First-principles data

Compound  Symmetry  System  Method  Calculated energy band gap [eV]
Ti5S8  C2/m  under biaxial strain of +2.4% in the (001) plane  revPBE  0.0